compound	symmetry	functional	volume [Å³/atom]
ThAl2Ge2	#164	r2SCAN meta-GGA	21.8
Y8W11O46	#3	r2SCAN+U	14.2
RbSbO3	#148	r2SCAN+rVV10	16.3
RaPtSi	#198	r2SCAN meta-GGA	25.9
Lu2CrO6	#15	r2SCAN meta-GGA	12.1
Pt2SnTe3	C2/m	r2SCAN meta-GGA	25.5
VO2F·H2O	#1	r2SCAN+D4	10.3
LaAgTi2O6	#155	r2SCAN meta-GGA	11.7
ScCoPtGa	#216	r2SCAN meta-GGA	14.9
Hf15PtGe16	#8	r2SCAN meta-GGA	18.3
Bi2Si2O7	#41	r2SCAN meta-GGA	14.4
Sr2C3	#12	r2SCAN meta-GGA	17.4